First-principles data

* PdRh$_{3}$ (P4/mmm), (110) slab, film thickness 7.6 Å: r²SCAN+SOC (remark: doubtful: it includes the strain energy of another functional's geometry) surface energy γ 2.41 J m⁻²